DFT results

Crystal; Space group; Case; experiment; Method; Remark; Result
hexagonal Gd5Pb3; P63/mcm; -; -; r2SCAN+rVV10; -; mean formation energy of a set of vacancies 1.91 eV
orthorhombic AuSi; Cmcm; -; -; r2SCAN+rVV10; -; E_f 0.04 eV/atom
orthorhombic ScCu2In5; Cmcm; (0 1 0) surface, slab: large; -; BEEF-vdW, on RPBE's structures; -; "BEEF-vdW hydrogen adsorption energy E_ads 0.11 eV; BEEF-vdW sulfur adsorption energy E_ads -1.64 eV; difference in adsorption energies ΔE_ads(H) − ΔE_ads(S) at the BEEF-vdW level 1.76 eV"
monoclinic YSb7(PO4)8; Cm; -; -; rev-vdW-DF2; -; calculated band gap 3.92 eV
tetragonal trivanadium heptaoxide; I4/mmm; -; V3O7 (C2/c): density 3.46 g/cm³ (single crystal, macroscopic density); r2SCAN; -; "ρ_calc 3.80 g/cm^3; energy above the lowest-energy combination of other phases 3 meV per atom; cohesion energy 5.92 eV/atom; electronic DOS g(E_F) 0.11 per eV per atom"
Zr3O2; R-3m; -; -; r2SCAN+rVV10; -; "ρ_calc 7.08 g/cm^3; energy above the lowest-energy combination of other phases 238 meV per atom; cohesion energy 6.90 eV/atom; electronic DOS g(E_F) 0.41 per eV per atom"
monoclinic ordered Ba0.2Sr0.8O; C2/m; -; -; DD-RSH-CAM with spin-orbit coupling; -; calculated band gap 5.86 eV
LaMgAl4; P6/mmm; (10-13) surface; -; r2SCAN; -; work function Φ 3.84 eV
trigonal Fe5Ge; P-3m1; -; -; r2SCAN; -; lowest energy change on exchanging the positions of two dissimilar atoms 0.00 eV
orthorhombic Na2CdTe2; Ibam; (1 2 1) surface; -; r2SCAN; -; specific surface energy 0.29 J/m^2
orthorhombic MnNiGe; Pnma; -; -; r2SCAN; the magnetic order is undecided; "maximum local moment m_max 3.54 μB; μ_0M_s 0.98 T; abs((N_↑ − N_↓)/(N_↑ + N_↓)) at E_F 3 %; E(lowest non-FM order) − E(FM) 4 meV per magnetic atom"
LiLaO2; P21/c; -; -; r2SCAN; -; compression modulus 108 GPa
La2SiO4Se; Pbcm; (100) surface; -; r2SCAN; -; specific surface energy 0.68 J/m^2
tetragonal CrCuAl; P4/nmm; -; -; r2SCAN; -; E_f -0.14 eV/atom
rhombohedral NaSb(PO4)2; R-3; -; -; r2SCAN+rVV10; -; "ρ_calc 3.86 g/cm^3; energy above the lowest-energy combination of other phases 28 meV per atom; cohesion energy 4.97 eV/atom"
orthorhombic Nb3AlC; Cmcm; -; -; the RPA on formation and cohesion (on r2SCAN's orbitals); -; "energy of formation from the elements within the RPA -0.52 eV/atom; cohesive energy in the random-phase approximation 6.76 eV/atom"
cubic Zr6PtSn; Pm-3; neutral Zr vacancy; -; r2SCAN; -; net moment change per monovacancy (ΔM_vac) 1.06 μB
pyrochlore samarium stannate; -; -; -; HSE06; 4f levels left out; calculated band gap 4.50 eV
triclinic lithium lanthanum double tungstate; P-1; -; -; r2SCAN; -; volume per atom 13.4 Å³/atom
rocksalt hafnium(IV) carbide; -; NSP calculation; HfC (cubic face-centered, Fm-3m): formation enthalpy -55 kcal/mol; r2SCAN; -; E_f -1.09 eV/atom
monoclinic La3Si2O; C2/c; -; -; r2SCAN; -; net magnetic moment μ 0.00 μ_B/atom
theta-aluminum(III) oxide; -; -; Al2O3 (phase not stated): electronic permittivity 3.13 (square of refractive index); r2SCAN; -; r2SCAN electronic dielectric constant 2.97
MnFe3Si4; R3; (0001) surface; -; r2SCAN; -; specific surface energy 2.13 J/m^2
monoclinic Sc6Bi5Te; C2/m; (1 0 -1) surface; -; PBEsol; -; specific surface energy 0.52 J/m^2